DFT results

[HSE06 hybrid DFT] (Si2O)≡B in place of (Si2O)≡Si• near the HfSiO4/Si(001) interface, d = 0.7 Å into Si, interface 1: upper Si(001)/HfSiO4 (remark: one site in one model; shallow levels aren't counted; a nearby site is lower; a lower state of another sort isn't counted; includes a wider rearrangement of the stack; the carrier is trapped on other atoms nearby): stable charge state at the Si VBM = 1 e, charge state of lowest formation energy at the Si conduction band minimum = 0.00 e